pyrite-type PtAs2(100) on a cubic PbS(100) substrate by r2SCAN+rVV10 with HSE06 band edges => conduction band offset Ec(PtAs2) − Ec(PbS) 0.241 eV
BiOCl/MoSe2 heterobilayer by HSE06 with r2SCAN's spin-orbit shift => theoretical energy gap of MoSe2 1.79 eV, theoretical energy gap of BiOCl 3.51 eV